Calculated properties

formula & space group & system & theory & remark & result \\
\hline
Zn$_2$BaP$_2$ & I4/mmm, no. 139 & - & DFT-r2SCAN & - & average phonon wavenumber 164 cm^-1; Debye characteristic temperature from the first moment of the phonon spectrum 314 K; width of the widest forbidden frequency range between phonon bands 33 cm^-1; E$_{ZPE}$ 30.4 meV/atom; constant-volume specific heat (Cv, 298 K) 0.354 J/(g K) \\
CuMnO2 & C2/m & at 300 K & r²SCAN+U & - & lattice contribution to the thermal conductivity 23 W/m-K; lattice contribution to thermal conductivity in the isotopically pure limit 24 W/m-K; phonon thermal conductivity κ$_{ph}$ in grains of size 100 nm 12 W/m-K; thermal diffusivity α (lattice only) 8.4 mm²/s; volumetric heat capacity at constant volume 2.79 MJ/(m³ K); mode-heat-capacity-weighted average anharmonic linewidth as a percentage of frequency 1.7 \\
M-type yttrium tantalate & - & - & DFT-r2SCAN & - & mean linear thermal expansivity at 1000 K 9.5 ppm/K \\
CsBe$_4$B$_3$O$_9$ & Pnma, no. 62 & temp. 300 K & DFT-r2SCAN & - & upper cut-off frequency enclosing 50% of the integrated spectral thermal conductivity κ(ω) for 100 nm grains 168 cm^-1; upper cut-off frequency enclosing 90% of the integrated spectral thermal conductivity κ(ω) for 100 nm grains 476 cm^-1 \\
CoSr$_2$PN & P2$_1$/m, no. 11 & - & r²SCAN and HSE06 & - & largest ω$_{LO}$ among the polar modes 748 cm^-1 \\
CrGeSbO$_6$ & P4$_2$nm, no. 102 & temp. 300 K & r²SCAN+U & - & phononic part of the thermal conductivity for heat flow along the crystallographic a axis 31 W/m-K; lattice thermal conductivity κ$_l$ in the b direction 31 W/m-K; c-axis lattice thermal conductivity 39 W/m-K \\
vendidaite (Al$_2$(SO$_4$)(OH)$_3$Cl·6H$_2$O) & - & n-type conduction & r²SCAN with spin–orbit coupling & - & maximum S²σ/τ at 300 K 2.9 ×10¹⁰ W/(m K² s); maximum S²σ/τ at 600 K 8.3 ×10¹⁰ W/(m K² s); maximum S²σ/τ at 900 K 15 ×10¹⁰ W/(m K² s) \\
Ru$_3$W & P6$_3$/mmc, no. 194 & - & DFT-r2SCAN & - & rms displacement of W along c at 298 K 0.063 angstrom; u$_{rms}$,⊥c(W, 298 K) 0.055 angstrom; rms displacement of Ru along c at 298 K 0.056 angstrom; u$_{rms}$,⊥c(Ru, 298 K) 0.051 angstrom \\
garnet-type Al$_2$Co$_3$Si$_3$O$_{12}$ & - & - & r²SCAN+U & without LO-TO splitting & highest-frequency Γ mode without LO–TO splitting 1039 cm^-1 \\
Sr4O(SeO3)Se2 & Pm & - & DFT-r2SCAN & - & refractive index for light polarized at θ = 19° from z and φ = 0° from x 2.009; refractive index for light polarized at θ = 71° from z and φ = 180° from x 2.049; n$_b$ 2.076 \\
BaSbAsO$_6$ & P312, no. 149 & temp. 300 K & DFT-r2SCAN & - & median v$_g$ (heat carriers, highest-κ direction) 2.3 km s⁻¹; median phonon scattering time for heat-carrying modes in the direction of best heat conduction 11 ps \\
CoTlF$_3$ & Pm$\bar{3}$m, no. 221 & temp. 300 K & r²SCAN+U & - & frequency below which phonons contribute 50% of κ$_L$ 114 cm^-1; frequency below which phonons contribute 90% of κ$_L$ 280 cm^-1 \\